Computed values

| Crystal | Space group | Case | experiment | Method | Remark | Result |
|---|---|---|---|---|---|---|
| CSi$_{5}$ | I$\bar{4}$m2 | - | - | r2SCAN meta-GGA | - | average volume per atom 16.5 Å³ per atom |
| Cu$_{4}$Zn$_{2}$Sn$_{2}$Se$_{7}$S | P1 | 4.5 GPa | - | PET-MAD-S 1.6 (machine-learned potential) | without LO-TO splitting | ω$_{max}$(Γ) 323 1/cm |
| In6N5As | P31m | - | - | DFT (PBEsol) | - | heat of formation 0.04 eV per atom |
| RbKCa2As2 | P4mm | - | - | DD-RSH-CAM | - | computed E$_{g}$ (direct) 2.482 eV |
| Sb$_{3}$AlN$_{3}$As | Pm | - | - | DFT-LDA | - | DOS near E$_{F}$ (about ±0.2 eV) 0.254 states/eV per atom |
| VPd$_{5}$Zn | P4/mmm | - | - | DFT-LDA | - | computed E$_{gap}$ 0.00 eV |
| MgZn$_{5}$O$_{6}$ | P3m1 | - | - | DFT (PBEsol) | without LO-TO splitting | ω$_{max}$(Γ) 597 1/cm |
| CoO | Cmc2$_{1}$ | - | CoO (rock salt, Fm-3m): ordered moment = 3.8 μB (for Co) | HSE12s | doubtful: it relaxed to a cell whose proportions differ from the given one's by over 8% | largest local magnetic moment (spin contribution) 2.642 μB |
| BaCaOTe | P6$_{3}$mc | - | - | HSE06 hybrid DFT | - | average volume per atom 30.9 Å³ per atom |
| Hf3Se4Te2 | C2/m | -4.5% biaxial strain in the (100) plane | - | r2SCAN+D3(BJ) | without LO-TO splitting | ω$_{max}$(Γ) 223 1/cm |
| ZnSnO$_{2}$ | I4mm | - | - | GW (G₀W₀@r2SCAN) | - | computed E$_{gap}$ 2.34 eV |
| LaNiAs | P6$_{3}$/mmc | - | - | DFT (PBEsol) | - | average volume per atom 19.9 Å³ per atom |
| BeZn$_{3}$Te$_{4}$ | P$\bar{4}$m2 | under biaxial strain of -1.2% in the (100) plane | - | r2SCAN meta-GGA | - | average volume per atom 26.6 Å³ per atom |
| Sr$_{3}$SeTe$_{2}$ | P$\bar{3}$m1 | - | - | PBEsol+D3(BJ) | - | CBM effective mass 0.36 m₀ |
| LaPtAl$_{4}$Ge$_{2}$ | R$\bar{3}$m | - | - | optPBE-vdW | - | heat of formation -0.72 eV per atom |
| K$_{3}$TaO$_{8}$ | I$\bar{4}$2m | - | - | DFT (PBEsol) | - | elastic tensor component C$_{33}$ 44.60 GPa; elastic tensor component C$_{44}$ 11.17 GPa; ν$_{VRH}$ 0.302; polycrystalline longitudinal sound velocity 3.771 km s⁻¹; shear sound speed (polycrystalline) 2.007 km s⁻¹; elastic Debye temperature θ$_{D}$ 270.8 K |